Simulation summary

WMoSi₄C₆ [No. 156], neutral C-site vacancy (V_C) (site 5 of 6), cell size N_atoms = 48; r²SCAN; density of electronic states g(E) within roughly 0.4 eV on either side of the Fermi level: 0.311 states/eV per atom
Zr₂In [No. 12]; PBEsol; atomic volume: 22 Å³/atom
Sr2Pd4P3 [I-4m2], (100) surface, 4.2 Å film; r²SCAN; average nearest-neighbor distance ⟨d_NN⟩: 2.498 angstrom; geometric slab thickness excluding atomic radii: 2.565 angstrom; minimum interatomic distance: 2.269 angstrom
PbSn₂Te₃ [No. 71], (010) face, film 6.3 angstroms in thickness; HSE06; surface energy: 0.1 J m⁻²
Nb₂CuCS₂ [No. 156]; PBEsol; lattice parameter a: 3.317 angstrom; c lattice constant: 8.982 angstrom; theoretical density: 6.316 g/cm3; average nearest-neighbor distance ⟨d_NN⟩: 2.210 angstrom; minimum interatomic distance: 2.168 angstrom
Ti2GeN [R-3m], (11-20) surface, 6.0 Å film; r²SCAN; electron work function: 3.7 eV
Al₃NiPt [No. 156]; LDA (remark: doubtful: it includes the strain energy of another functional's geometry); alloy formation enthalpy from the P3̄m1 parent compounds Al₃Ni₂ and Al₃Pt₂: 15.92 meV/atom
1T-vanadium disulfide, substitutional Sc impurity at the vanadium site (Sc_V), on 1 of 9 sublattice sites; r2SCAN+D3(BJ); density of electronic states g(E) within roughly 0.4 eV on either side of the Fermi level: 0.453 states/eV per atom; spin polarization around the Fermi energy: 72.22 %; total magnetization of the cell: 7.217 μ_B; highest spin moment of any atom: 1.147 μ_B